monoclinic Ga₂Al₅P₅As₂ (Cm) | N12 (remark: doubtful: it includes the strain energy of another functional's geometry) | formation energy per atom: -0.44 eV per atom
rhombohedral Cd₃HgZnS₅ (R3m), (112̄0) face, 4.1 Å film | PBEsol+D3 | valence band maximum below the vacuum level: 5.82 eV
TiRhAs (P-62m), (10-10) surface, 11.1 Å film | PBEsol | work function φ: 3.93 eV
MnAu2Ga (Fm-3m), (110) surface, 8.9 Å film | PBEsol | mean density of states in a window of roughly ±0.2 eV centred on EF: 0.474 states/eV per atom | spin polarisation in the vicinity of the Fermi level: -25.52 % | largest local magnetic moment (spin contribution): 4.171 μ_B
trigonal Sr₃AuIn₃Ge₂ (P31m) | LDA | mean density of states in a window of roughly ±0.4 eV centred on EF: 0.268 states/eV per atom
monoclinic Ti₃C₂O (C2/m) | BEEF-vdW | mean density of states in a window of roughly ±0.4 eV centred on EF: 0.352 states/eV per atom
tetragonal Nb₂Ru₃In (P4/mmm), v_In⁰ center, 24-atom cell, from the pure elements | BEEF-vdW (remark: doubtful: it includes the strain energy of another functional's geometry) | E_form: 1.21 eV
SrPdGe3 (I4mm), Au substituting for Pd, 1 in 5 | optB86b-vdW | mean density of states in a window of roughly ±0.4 eV centred on EF: 0.324 states/eV per atom